Formula & Symmetry & Theory & Result \\
\hline
TiO4C & Pnma & r2SCAN+rVV10 & ρ_calc 3.11 g/cm^3; cohesive energy (E_coh) 6.35 eV per atom \\
Sn3UPm & P-1 & r2SCAN & ρ_calc 8.99 g/cm^3; formation energy ΔEcp relative to the most competing phases 34 meV/atom; total density of states (TDOS) at EF 0.45 per eV per atom \\
GaV5TiSb & Pmm2 & r2SCAN & ρ_calc 6.85 g/cm^3; formation energy ΔEcp relative to the most competing phases 76 meV/atom; cohesive energy (E_coh) 4.42 eV per atom; total density of states (TDOS) at EF 0.93 per eV per atom \\
Au3Ag5Si2 & P21/m & r2SCAN & ρ_calc 10.97 g/cm^3; formation energy ΔEcp relative to the most competing phases 33 meV/atom; cohesive energy (E_coh) 3.42 eV per atom; total density of states (TDOS) at EF 0.23 per eV per atom \\
NbSnSrN3 & I4mm & r2SCAN & ρ_calc 4.80 g/cm^3; formation energy ΔEcp relative to the most competing phases 139 meV/atom; cohesive energy (E_coh) 5.06 eV per atom \\
Na9Fe4Mo5O28P & R3m & r2SCAN+U & ρ_calc 3.75 g/cm^3; formation energy ΔEcp relative to the most competing phases 61 meV/atom \\
PdVAs & P-62m & r2SCAN & ρ_calc 8.26 g/cm^3; formation energy ΔEcp relative to the most competing phases 62 meV/atom; cohesive energy (E_coh) 4.33 eV per atom; total density of states (TDOS) at EF 0.60 per eV per atom \\
VCoCuO4 & Imma & r2SCAN+U+rVV10 & ρ_calc 5.38 g/cm^3; formation energy ΔEcp relative to the most competing phases 21 meV/atom \\